{"compound": "anti-NiAs-type niobium nitride", "method": "DFT-HSE06", "remark": "without LO-TO splitting", "highest-frequency Γ mode without LO–TO splitting [cm^-1]": 693}
{"compound": "Ti4AlC2Se", "space_group": "P-6m2", "system": "on the lattice of Ti4GaC2Se", "method": "HSE12", "density of electronic states g(E) within roughly 0.2 eV on either side of the Fermi level [states/eV per atom]": 0.156}
{"compound": "TiAuZnGa", "space_group": "Pmmm", "method": "PET-OMAD-S (machine-learned potential)", "cell volume per atom [A^3/atom]": 15.4}
{"compound": "ordered Ga0.75Al0.25As0.5Sb0.5", "space_group": "R3m", "method": "DFT-r2SCAN", "remark": "without LO-TO splitting", "highest-frequency Γ mode without LO–TO splitting [cm^-1]": 362}
{"compound": "KNa2Sb", "space_group": "Fm-3m", "system": "-1.6% biaxial strain in the (001) plane", "method": "DFT-PBEsol", "theoretical density [g/cc]": 3.080, "average nearest-neighbor distance ⟨d_NN⟩ [Å]": 3.309, "shortest Na–neighbor distance in the first coordination shell [Å]": 3.309, "longest Na bond length in the first coordination shell [Å]": 3.309, "lattice strain Δd/d_0 of the (001) planes [%]": 1.450}
{"compound": "LaCdGa2Al", "space_group": "I-4m2", "method": "DFT-HSE06", "cell volume per atom [A^3/atom]": 21.5}
{"compound": "Nb4N5", "space_group": "I4/m", "method": "BLYP", "density of electronic states g(E) within roughly 0.2 eV on either side of the Fermi level [states/eV per atom]": 0.226}
{"compound": "CaMgS2", "space_group": "P4/mmm", "method": "mBEEF", "calculated band gap E_g [eV]": 2.87}
{"compound": "Cs3O4F", "space_group": "I4/mmm", "method": "MS-B86bl", "calculated band gap E_g [eV]": 0.00}
{"compound": "ZrGe", "space_group": "Cmcm", "system": "+3% biaxial strain in the (001) plane", "method": "DFT-PBEsol", "cell volume per atom [A^3/atom]": 18.9}
{"compound": "Ag2Au2Al", "space_group": "C2/m", "method": "DFT-HSE06", "cell volume per atom [A^3/atom]": 17.0}
{"compound": "Bi2SnSe5", "space_group": "P1", "method": "rVV10", "bulk modulus [GPa]": 17}